According to ωB97M-V//ωB97X-D3(BJ), gaseous MnCp(C2Me2)(CO) (name: (2-butyne)(carbonyl)(cyclopentadienyl)manganese) (remark: a ground state's spin is unsure) has a Mn 3d contribution to the orbital from which the electron is removed in vertical ionisation of 62 %, a C 2p contribution to the orbital from which the electron is removed in vertical ionisation of 34 % and a root-mean-square (RMS) radius of the orbital from which the electron is removed in vertical ionization of 1.6 Å.